When the (100) face of tetragonal PbSnSe2 in P4/nmm, tetragonal (film 8.7 angstroms in thickness) is calculated with HSE (remark: doubtful: it includes the strain energy of another functional's geometry), the specific surface energy is 0.2 J/m2.
When the (100) surface of Rb2BaSn2Se4 in C2/m (8.1 Å film) is calculated with WC, the electron affinity χ is 3.3 eV.
We ran SevenNet-l3i5 (machine-learned potential) on trigonal La2Au6Al in P-3m1, trigonal and found that its Voigt–Reuss–Hill shear modulus is 19.52 GPa, its E_VRH is 54.68 GPa, its c11 is 109.2 GPa, its c12 is 74.52 GPa, its c13 is 84.50 GPa and its c33 is 130.2 GPa.
When monoclinic Ga8PAs6Sb in Cm, monoclinic is calculated with GGA-PBEsol, the E_f is -0.3 eV/atom.
When As_{Ga}^0 (site 2 of 3) in monoclinic In5Ga3As5Sb3 in Cm, monoclinic (48-site supercell, all Δμ = 0 relative to the elemental phases) is calculated with r²SCAN, the E_form is 1.6 eV.
We ran r2SCAN+D3(BJ) on pseudobrookite-type Sc2TiO5 and found that its electron effective mass is 3.25 m_0.
When BaHfAs2O8 in P-3 is calculated with MACE-MPA-0 (machine-learned potential), the Voigt–Reuss–Hill shear modulus is 19.68 GPa, the E_VRH is 49.83 GPa, the c11 is 66.85 GPa, the c12 is 6.85 GPa, the c13 is 30.55 GPa and the c33 is 51.11 GPa.
We ran TM on a neutral O vacancy (site 2 of 2) in RuAgO4 in C2/c (24-atom cell) and found that its DOS within ~0.4 eV of E_F is 0.540 states/eV per atom.
When the (100) face of orthorhombic Ag2ClBr in Fmm2, orthorhombic (film 5.6 angstroms in thickness) is calculated with HSE, the ionization potential is 6.8 eV.
We ran GGA-PBEsol on the (001) surface of IrBiSe in P213 (12.6 Å film) and found that its ionization potential is 4.6 eV.
When the (11-20) face of hexagonal Fe2Co in P-6m2, hexagonal (film 7.3 angstroms in thickness) is calculated with HSE (remark: doubtful: the cells may differ in a second way, such as a distortion that only some of them made, so their differences needn't come from the stated change), the net magnetization is 2.6 Bohr magnetons per atom.
When In_{Ge} in triclinic YMnGeO5 in P-1, triclinic (1-in-4 replacement) is calculated with GGA-PBEsol, the substitution energy E_sub is 1.4 eV.
We ran r²SCAN on the (100) face of monoclinic MnFe5Ni6 in C2/m, monoclinic (film 6.1 angstroms in thickness) and found that its DOS within ~0.2 eV of E_F is 0.826 states/eV per atom, its spin polarisation of the electronic states near the Fermi level is -67.23 % and its highest spin magnetic moment among all atomic sites is 3.565 Bohr magnetons.
We ran r²SCAN on cubic LaYAl2 in Fm-3m, cubic and found that its cell parameter a is 7.412 angstrom.
When monoclinic W6Mo in C2/m, monoclinic is calculated with r²SCAN, the DOS within ~0.2 eV of E_F is 0.418 states/eV per atom.
We ran HSE on Nb_{Mg} in trirutile-type MgBi2O6 (1-in-4 replacement) and found that its calculated energy gap between occupied and unoccupied states is 0.000 eV.